- Sr2BiInS5 (Cmc21): r²SCAN+rVV10 bulk modulus B 50 GPa